First-principles data

Calculations on the (130) surface of MgTi2O4 (Cmcm) with DFT (r2SCAN) yield an adsorption energy of whole N2 in r2SCAN of -0.91 eV.
Calculations on the (311) surface of ZrRu3Al2 (Cmmm) with DFT (r2SCAN) yield an adsorption energy of whole N2 in r2SCAN of -1.28 eV.
With DFT (r2SCAN), we obtain for the (010) surface of Sc₄Bi₃Te (No. 65) an adsorption energy of whole N2 in r2SCAN of -0.69 eV.
With DFT (r2SCAN), we obtain for the (111) surface of ErIr₃B (No. 221) an adsorption energy of whole N2 in r2SCAN of -0.66 eV.
Calculations on the (001) surface of Ac₅OsS₄ (No. 87) with DFT (r2SCAN) yield an adsorption energy of whole N2 in r2SCAN of -1.21 eV.
With DFT (r2SCAN), we obtain for the (111) surface of ordered ZrGe₀.₇₅Si₀.₂₅ (No. 25) an adsorption energy of whole N2 in r2SCAN of -0.57 eV.
Calculations on the (001) surface of Ca₃Zn₄ (No. 71) with DFT (r2SCAN) yield an adsorption energy of whole N2 in r2SCAN of -0.49 eV.
Calculations on the (101̄2) surface of Ce₂ZrN₃ (No. 164) with DFT (r2SCAN) yield an adsorption energy of whole N2 in r2SCAN of -0.60 eV.